Computed values

Crystal & Case & Functional & Remark & Result \\
\hline
GaN(0001), with OH on three in four of the top Ga atoms and H2O on the rest & etch step *Ga + *OH + HF(g) + HF(g) → *Ga-F + HF(g) + H2O(g) (HF turning OH into H2O, with a second HF as the proton's relay), 1.05 nm² cell & r²SCAN+rVV10 & not checked against measurements; a higher saddle may lie on the way; the polar slab has an unscreened field; the saddle covers only a later part of the step; the saddle may be that of another motion; the surface is metastable, as it has a lower form & forward activation barrier from an intermediate state 0.37 eV; TS energy relative to separated reactants -1.17 eV; effective barrier including desorption, defined as the largest rise from any state to a later state 1.32 eV \\
amorphous SiO$_{2}$ with a surface OH concentration of 4.1 per nm² & reaction O-SiH(NMe2)2* + H2O → O-SiH(NMe2)(OH)* + HNMe2 (co-reactant's ligand exchange; following O-H* + SiH(NMe2)3 → O-SiH(NMe2)2* + HNMe2; the grafted Si is bonded to one O of the surface), in-plane supercell area 1.45 nm² & RPBE//r²SCAN+rVV10 & r2SCAN+rVV10 missed its lab check on barriers; a higher saddle may lie on the way; one patch of a glass that a learned potential made & kinetic barrier, largest minimum-to-TS energy rise 0.45 eV; transition state energy with respect to the isolated reactants 0.35 eV \\
amorphous HfO$_{2}$ (6.7 OH/nm²) & etch step *Hf + *OH + HF(g) + NH3(g) → *Hf-F + H2O(g) + NH3(g) (HF turning OH into H2O, with NH3 as the proton's relay), 1.19 nm² slab cell & ωB97M-V//r²SCAN+rVV10 & not checked against measurements; a higher saddle may lie on the way; one patch of a glass that a learned potential made; the saddle covers only a later part of the step & E$_{a}$ from the initial state of the path 0.04 eV; TS energy relative to separated reactants -1.33 eV \\
bare rutile SnO2(110) & ligand transfer O* + PF5 → O-PF4* + F*, which hands F to a top Sn atom (originally bonded to 5 O), 1.29 nm² cell & r²SCAN+rVV10 & not checked against measurements; sensitive to the slab's thickness; the saddle may be that of another motion & activation barrier relative to the adsorbed state 0.04 eV; TS energy relative to separated reactants -1.79 eV; barrier height for the reverse reaction 0.03 eV; effective activation energy E$_{a}$,eff (largest uphill climb from any state to a later one) 0.04 eV \\
Cl-covered Ge(110) & reaction PH3(g) + Cl* → PH2* + HCl(g) (exchange with a surface group; the two bonds swap partners) at a surface Ge atom, 1.36 nm² cell & ωB97M-V//r²SCAN+rVV10 & not checked against measurements; includes the strain of a crowded layer & activation barrier relative to the adsorbed state 2.22 eV; transition state energy with respect to the isolated reactants 2.02 eV; barrier for the back reaction of the adsorbed products 2.20 eV; energetic span of the reaction path, desorption included (largest rise from any state to a later one) 2.22 eV \\
unpassivated Si$_{0.5}$Ge$_{0.5}$(100), p(2×2) buckled-dimer reconstruction & etch step SF6(g) → 2 F (each on 1 Si) + SF4 (on 1 Ge), where the SF4 is held only through its F, with no bond from its S to the surface (SF6 breaking its S-F bond), A$_{cell}$ = 1.22 nm² & rev-vdW-DF2//r²SCAN+rVV10 & not checked against measurements; one random arrangement of the alloy & activation barrier relative to the adsorbed reactants 0.22 eV; barrier height relative to the separated reactants -0.02 eV; backward barrier 4.73 eV; largest energy rise from any state to a later one on the reaction profile (overall barrier) 0.22 eV \\
H-covered Si(110) with one adatom bound to each topmost Si & etch step (*Si)(*SiH)2Si• + COF2(g) → (*Si)(*SiH)2SiF + COF(g) (the dangling bond taking F from COF2), A$_{cell}$ = 1.25 nm² & r²SCAN+rVV10 & this method missed its lab check on barriers; semilocal DFT tends to lower or remove radicals' barriers & activation barrier relative to the adsorbed reactants 1.11 eV; barrier height relative to the separated reactants 0.91 eV; transition-state energy relative to the adsorbed products 1.61 eV; overall reaction barrier, taken as the greatest climb from any state to a later one on the energy profile including desorption 1.11 eV \\
a-SiOCN (11 at.% H, Si$_{40}$O$_{40}$N$_{18}$C$_{10}$H$_{14}$ supercell) & reaction Si-C + HBr → Si-Br + H-C of one molecule with one Si-C bond, at the bond with the most stable TS found & r²SCAN on r²SCAN+rVV10 geometries & barely checked against measurements; the glass is a bond-switching model; probably about 0.2 eV too low, to judge by coupled cluster on molecules & activation energy relative to the molecule's lowest-energy state next to the bond 1.09 eV \\